DFT results

compound	symmetry	system	method	principal ¹³C hyperfine coupling constant of smallest magnitude [MHz]	¹³C hyperfine tensor eigenvalue with the second-largest absolute value [MHz]	largest-magnitude principal value of the ¹³C hyperfine tensor [MHz]	core spin-polarisation contribution to the ¹³C Fermi contact term [MHz]
carbon	Fd-3m, No. 227	substitutional aluminum complexed with substitutional sulfur, charge 0, spin 1/2, about Cs symmetry, nucleus: C with 4 C at 1.52 to 1.57 Å, 2.48 Å from the atom with the most spin, mean of 2 alike	DFT-HSE06	30.0	31.1	33.5	1.00